compound & symmetry & case & method & remark & result \\
\hline
BaSrMnO4 & I4mm & In substituting for Mn, 1 in 4 & DD-RSH-CAM & doubtful: the run may have ended in a false, metastable or unconverged electronic or spin state & calculated HOMO-LUMO gap 0.000 eV \\
Y3Sc5N8 & C2/m & - & PBEsol & - & calculated HOMO-LUMO gap 0.000 eV \\
Sc3In3TiSe8 & R-3m & P substituting for Se (next to 2 Sc and 1 Ti), 12.5% P & r2SCAN+D3(BJ)-ATM & - & calculated HOMO-LUMO gap 0.000 eV \\
scheelite-type YVO$_4$ & I4$_1$/a & Er atom occupying an Y lattice site (Er$_\text{Y}$), 1/8 substitution & HSEsol & - & calculated HOMO-LUMO gap 4.317 eV; total spin moment per cell 3 Bohr magnetons; maximum local spin moment 2.976 Bohr magnetons \\
CdZnSSe & P3m1 & Cl atom occupying a S lattice site (ClS) (next to 4 Cd), with 25% chlorine & WC & - & calculated HOMO-LUMO gap 0.000 eV \\
SrMn$_2$Sb$_2$ & P$\bar{3}$m1 & Ge atom occupying a Sb lattice site (GeSb), 1/12 substitution & PBEsol & - & calculated HOMO-LUMO gap 0.000 eV \\
Sc$_6$AlN$_7$ & Immm & Hf atom occupying a Sc lattice site (HfSc) (site 2 of 3), with 16.7% hafnium & optB88-vdW & - & calculated HOMO-LUMO gap 0.000 eV \\
In$_6$AlP$_6$Sb & R3m & neutral antisite Al on the P sublattice (AlP) (site 5 of 6), 42-atom host supercell & r2SCAN+rVV10 & doubtful: the moment doesn't fit the electron count, so bands are partly filled on this k-mesh & calculated HOMO-LUMO gap 0.000 eV \\
Li6CuB4O10 & P1, #1 & - & DSH & - & calculated HOMO-LUMO gap 8.281 eV; maximum local spin moment 0.879 Bohr magnetons \\
Ga$_3$AlAs$_2$Sb$_2$ & P1 & Si atom occupying a Ga lattice site (SiGa) (site 2 of 3), 1/12 substitution & HSE06 & - & calculated HOMO-LUMO gap 0.000 eV \\
NiCN$_2$ & Cmcm & O atom occupying a N lattice site (ON), 1/16 substitution & HSE06 & - & calculated HOMO-LUMO gap 0.870 eV; total spin moment per cell 1 Bohr magnetons; maximum local spin moment 1.553 Bohr magnetons \\
K$_2$H$_2$MnOF$_5$ & P2$_1$/m & - & HSE06 & not the ground state & calculated HOMO-LUMO gap 3.238 eV; maximum local spin moment 3.457 Bohr magnetons \\
Cs3TeO3F3 & R3 & S substituting for F, 1 in 9 & MS-B86bl & - & calculated HOMO-LUMO gap 1.185 eV \\
In$_3$GaTe$_2$Se$_2$ & P3m1 & neutral vacant Se site (VSe) (site 1 of 4), 48-atom host supercell & HSE06+D3(BJ) & - & calculated HOMO-LUMO gap 0.135 eV \\
Ge$_7$S$_2$Se$_3$Te$_2$ & Cm & Bi atom occupying a Te lattice site (BiTe) (site 2 of 2), 1/6 substitution & HSE06 & - & calculated HOMO-LUMO gap 0.000 eV \\
Cu$_2$InAlSe$_4$ & I$\bar{4}$2m & Cd atom occupying an In lattice site (CdIn), 1/4 substitution & vdW-DF-cx & - & calculated HOMO-LUMO gap 0.000 eV \\
NaInSeTe & Cc & Sb substituting for Te, 1 in 8 & r²SCAN & - & calculated HOMO-LUMO gap 0.758 eV \\
Ba$_3$V$_2$O$_8$ & R$\bar{3}$m & Zr atom occupying a vanadium lattice site (Zr$_\text{V}$), 1/4 substitution & DD-r2SCANH & - & calculated HOMO-LUMO gap 3.084 eV; total spin moment per cell 1 Bohr magnetons; maximum local spin moment 0.426 Bohr magnetons \\
Sn$_2$GeS$_2$Se$_4$ & C2/m & Bi atom occupying a Sn lattice site (BiSn), 1/6 substitution & LDA & - & calculated HOMO-LUMO gap 0.000 eV \\
Hg$_3$Se$_2$Te & Pmm2 & - & PBEsol+D3(BJ) & - & calculated HOMO-LUMO gap 0.000 eV \\
CaSn2O3 & Pnma & N substituting for O (site 2 of 2), 4.17% N & GW (G₀W₀@r2SCAN) & - & calculated HOMO-LUMO gap 1.211 eV \\
In$_2$PAs & I2$_1$2$_1$2$_1$ & Cd atom occupying an In lattice site (CdIn) (site 2 of 3), 1/16 substitution & PBEsol & - & calculated HOMO-LUMO gap 0.000 eV \\
In$_8$PAs$_3$Sb$_4$ & Pm & neutral vacant Sb site (VSb) (site 4 of 4), 32-atom host supercell & MS0 & - & calculated HOMO-LUMO gap 0.000 eV \\
Cd6S2SeTe3 & P3m1 & neutral Se-on-Te antisite (site 2 of 3), 36-atom cell & WC & - & calculated HOMO-LUMO gap 0.021 eV \\
In$_4$GaBAs$_6$ & P1 & neutral antisite Ga on the In sublattice (GaIn) (site 1 of 4), 36-atom host supercell & r2SCAN+D4 & - & calculated HOMO-LUMO gap 0.016 eV \\
CaMgP & I4/mmm & neutral vacant Ca site (VCa), 30-atom host supercell & r2SCAN+D4 & - & calculated HOMO-LUMO gap 0.000 eV \\
rock-salt SnSe & Fm$\bar{3}$m & Ru atom occupying a Sn lattice site (RuSn), 1/16 substitution & HSE06 & - & calculated HOMO-LUMO gap 0.117 eV \\
MoBiF$_6$ & R$\bar{3}$ & neutral vacant Bi site (VBi), 32-atom host supercell & RS-DDH & - & calculated HOMO-LUMO gap 3.580 eV; total spin moment per cell 9 Bohr magnetons; maximum local spin moment 2.013 Bohr magnetons \\
Ag$_3$TeSe$_3$Br & R3m & P atom occupying a Se lattice site (PSe), 1/12 substitution & r2SCAN+D4 & - & calculated HOMO-LUMO gap 0.244 eV \\
Ba$_3$W$_2$O$_9$ & R$\bar{3}$c & Mg atom occupying a W lattice site (MgW), 1/4 substitution & DD-RSH-CAM & - & calculated HOMO-LUMO gap 2.346 eV; total spin moment per cell 4 Bohr magnetons; maximum local spin moment 0.838 Bohr magnetons \\
CuSiO$_3$ & Pmma & - & evGW0@r2SCAN & not the ground state & calculated HOMO-LUMO gap 5.671 eV \\
In$_3$AlAs$_2$Sb$_2$ & Pmm2 & neutral antisite In on the Sb sublattice (InSb) (next to 4 In), 32-atom host supercell & HSE06 & - & calculated HOMO-LUMO gap 0.000 eV; maximum local spin moment 0.000 Bohr magnetons \\